disodium octaborate (Na₂B₈O₁₃) [P2₁/c] by r²SCAN => ΔHf -2.56 eV per atom; vs measured: formation enthalpy = -5902.8 kJ/mol (298 K)